Calculated properties

Within DFT-PBEsol, cubic ordered Mg₀.₇₅Zn₀.₂₅Se in P4̄3m, cubic is found to have a bulk modulus of 52 GPa.
Within PET-OMAD-S (machine-learned potential), trigonal Y₃InAg₂ in P3̄m1, trigonal is found to have a bulk modulus of 66 GPa.
Within hybrid DFT (HSE06), orthorhombic ordered HfSi₀.₅Ge₀.₅ in Pmn2₁, orthorhombic is found to have a bulk modulus of 149 GPa.
trigonal SrMgZn₂Si₂ in P3̄m1, trigonal was studied in DFT-PBEsol, where its bulk modulus equals 59 GPa.
Within PET-OMAD-S (machine-learned potential), cubic Mo₃In in Pm3̄n, cubic is found to have a bulk modulus of 225 GPa.
Within MACE-MPA-0 (machine-learned potential), WCu4Al in Cmmm is found to have a bulk modulus of 151 GPa.
tetragonal SrNb₂Si₂C in P4/mmm, tetragonal was studied in DFT-PBEsol, where its bulk modulus equals 137 GPa.
AgTaWMo in Cmm2 was studied in EAM (force field), where its bulk modulus equals 189 GPa.
Within DFT-PBEsol, monoclinic NaLiZnSeS in Cm, monoclinic is found to have a bulk modulus of 39 GPa.
Within PET-MAD-S 1.6 (machine-learned potential), orthorhombic Sb₃AlP₃As in Amm2, orthorhombic (remark: doubtful: it relaxed to a cell whose proportions differ from the given one's by over 8%) is found to have a bulk modulus of 42 GPa.
Within DFT-PBEsol, rhombohedral HfTiWC₂ in R3m, rhombohedral is found to have a bulk modulus of 241 GPa.
rhombohedral BeHg₆Te₇ in R3m, rhombohedral was studied in DFT-PBEsol, where its bulk modulus equals 43 GPa.